Task: estimate the r²SCAN+D3(BJ) result for InAlAs2 (space group P-3m1).
Answer: density of states N(E) averaged over approximately E<sub>F</sub> ± 0.2 eV 0.323 states/eV per atom and ⟨v<sub>F</sub>⟩ 6.154 10⁵ m/s

Task: estimate the SCAN result for TiPtSiGe (space group Pmn2<sub>1</sub>) (+1% uniaxial strain along [100]) (remark: doubtful: the average over energy may be far from the value at the Fermi level itself, and can even change the other way).
Answer: density of states N(E) averaged over approximately E<sub>F</sub> ± 0.2 eV 0.340 states/eV per atom

Task: estimate the rev-vdW-DF2 result for GaAlNSb (space group Pmm2).
Answer: density of states N(E) averaged over approximately E<sub>F</sub> ± 0.2 eV 0.306 states/eV per atom and ⟨v<sub>F</sub>⟩ 7.396 10⁵ m/s

Task: estimate the r²SCAN+rVV10 result for Au2CuSn (space group Pmm2).
Answer: density of states N(E) averaged over approximately E<sub>F</sub> ± 0.2 eV 0.269 states/eV per atom

Task: estimate the r2SCAN result for L12 TiPt3 (space group Pm-3m) (-2.4% biaxial strain in the (001) plane).
Answer: density of states N(E) averaged over approximately E<sub>F</sub> ± 0.2 eV 0.359 states/eV per atom, ⟨v<sub>F</sub>⟩ 3.116 10⁵ m/s, strain energy E<sub>s</sub> 22.32 meV per atom and mean biaxial stress (tension positive) -10.28 GPa

Task: estimate the PBEsol result for Heusler TiFe2Sn (space group Fm-3m) (+0.5% biaxial strain in the (001) plane) (remark: doubtful).
Answer: density of states N(E) averaged over approximately E<sub>F</sub> ± 0.2 eV 0.142 states/eV per atom

Task: estimate the PBEsol result for Mn2SeTe (space group P-6m2) (-2.4% uniaxial strain along [0001]) (remark: doubtful).
Answer: density of states N(E) averaged over approximately E<sub>F</sub> ± 0.2 eV 0.292 states/eV per atom

Task: estimate the LDA result for Ba<sub>2</sub>RuNbO<sub>6</sub> (space group P4/mmm) (+3% biaxial strain in the (110) plane).
Answer: density of states N(E) averaged over approximately E<sub>F</sub> ± 0.2 eV 0.383 states/eV per atom, degree of spin polarisation around E<sub>F</sub> -5.82 %, largest local spin magnetic moment μ<sub>spin</sub> 0.565 μ_B, strain energy E<sub>s</sub> 23.59 meV per atom and mean biaxial stress (tension positive) 9.707 GPa